r2SCAN+SOC predicts that HfCo3B (space group Pm-3m) (remark: doubtful: the average over energy may be far from the value at the Fermi level itself, and can even change the other way) has a near-Fermi-level density of states (DOS, window half-width ≈ 0.2 eV) of 0.330 states/eV per atom.